Calculated properties

At the r2SCAN meta-GGA level, orthorhombic Pu₂UN₄ (Pbam) shows a magnetisation of 1.13 T and a spin polarisation at Fermi level of 100 %.

At the r2SCAN meta-GGA level, tetragonal Rh₃FeTi₄ (P4/mmm) shows a magnetisation of 0.012 T and a spin polarisation at Fermi level of 8 %.

At the r2SCAN meta-GGA level, CoPd5 (R32) shows a magnetisation of 0.51 T and a spin polarisation at Fermi level of -75 %.

According to r²SCAN+U+rVV10, Ni(NH3)4(NO2)2 (C2/m) has a magnetisation of 0.13 T.

At the r2SCAN meta-GGA level, Ba4Zn (Pm-3m) shows a magnetisation of 0.020 T and a spin polarisation at Fermi level of -15 %.

According to r2SCAN meta-GGA, rhombohedral Co₈Mg₃La (R3m) has a magnetisation of 0.80 T and a spin polarisation at Fermi level of -61 %.

According to r2SCAN meta-GGA, monoclinic ZnK₂RbF₆ (P2₁/c) has a magnetisation of 0.068 T and a spin polarisation at Fermi level of -100 %.

According to r2SCAN meta-GGA, tetragonal MnNbLaGe₂ (I4̄m2) has a magnetisation of 0.31 T and a spin polarisation at Fermi level of -5 %.

According to r2SCAN meta-GGA, Y6TcO12 (R-3) has a magnetisation of 0.046 T.

At the r2SCAN meta-GGA level, Bi9Si6O26 (P1) shows a magnetisation of 0.020 T.

According to r²SCAN+U, triclinic Cs₂Np₃O₁₄Se₂ (P1̄) has a magnetisation of 0.029 T.

At the r2SCAN meta-GGA level, Co3Ni4Pd (C2/m) shows a magnetisation of 1.16 T and a spin polarisation at Fermi level of -69 %.

According to r2SCAN meta-GGA, tetragonal PtRh₄Ni₄ (I4/mmm) has a magnetisation of 0.79 T and a spin polarisation at Fermi level of -31 %.

At the r²SCAN+rVV10 level, monoclinic GdTl₃P₂S₈ (P2₁) shows a magnetisation of 0.23 T.

According to r2SCAN meta-GGA, monoclinic AgBa₄Ge (C2/c) has a magnetisation of 0.009 T.

According to r²SCAN+U, monoclinic CoNa₄TeO₆ (P2/c) has a magnetisation of 0.25 T.